{"compound": "Ba2MgAu4Zn3", "space_group": "P-4m2, #115", "system": "V_Ba[0] defect, 30-atom supercell, referenced to the pure elements", "method": "r2SCAN+D3(BJ)", "formation energy [eV]": 3.24}
{"compound": "Ca2Ag", "space_group": "I4/mcm", "system": "neutral O interstitial, 24-atom cell, Ag-rich", "method": "GGA-PBEsol", "formation energy [eV]": -5.27}